DFT results

We ran rev-vdW-DF2 with HSE06 band edges on F on Si's site in FeSi-type RuSi (space group P213) (with the pure elements as reservoirs) (remark: an unsure finite-size correction; not checked against measurements) and found that its formation energy for EF in the middle of the band gap is 1.70 eV and its most stable charge state with the Fermi level at midgap is 1 e. When N on F's site in α-AlF3 (space group R-3c) (with the pure elements as reservoirs) is calculated with r2SCAN with HSE06 band edges (remark: not checked against measurements), the formation energy for EF in the middle of the band gap is 7.71 eV and the most stable charge state with the Fermi level at midgap is 0.00 e. When Pd on Mo's site in 2H-MoS2 (space group P63/mmc) (with the pure elements as reservoirs) is calculated with rev-vdW-DF2 with HSE06 band edges (remark: a lower state may be missing; not checked against measurements), the formation energy for EF in the middle of the band gap is 4.92 eV and the most stable charge state with the Fermi level at midgap is -1 e. We ran r2SCAN+rVV10 with HSE06 band edges on Ge substituting for Sb in rhombohedral antimony telluride (Δμi = 0 for all elements, relative to the elemental phases) (remark: an unsure finite-size correction; not checked against measurements) and found that its formation energy for EF in the middle of the band gap is 0.01 eV and its most stable charge state with the Fermi level at midgap is -1 e. We ran r2SCAN with HSE06 band edges on Mo on Nb's site in ferroelectric LiNbO3 (space group R3c) (with the pure elements as reservoirs) (remark: not checked against measurements) and found that its formation energy for EF in the middle of the band gap is 2.17 eV and its most stable charge state with the Fermi level at midgap is 1 e. When Zn substituting for In in ordered In0.75Al0.25As (space group No. 215) (ordered structure, atoms exchanged with the bulk elements) is calculated with rev-vdW-DF2 with HSE06 band edges (remark: not checked against measurements), the formation energy for EF in the middle of the band gap is 0.23 eV and the most stable charge state with the Fermi level at midgap is -1 e. We ran HSE06 hybrid DFT on an interstitial Cl atom in ordered InAs0.25P0.75 (space group No. 215) (ordered structure, atoms exchanged with the bulk elements) (remark: a lower state may be missing; not checked against measurements) and found that its formation energy for EF in the middle of the band gap is 1.09 eV, its most stable charge state with the Fermi level at midgap is 1 e, its formation energy at the VBM for charge state +1 is 0.52 eV and its formation energy at the VBM for charge state -1 is 2.38 eV. We ran r2SCAN with HSE06 band edges on Mn substituting for C in 4H-silicon carbide (2a site, 4-fold coordinated by Si, average neighbour distance 1.89 Å, with elemental reservoirs) (remark: not checked against measurements) and found that its formation energy for EF in the middle of the band gap is 5.58 eV and its most stable charge state with the Fermi level at midgap is 1 e.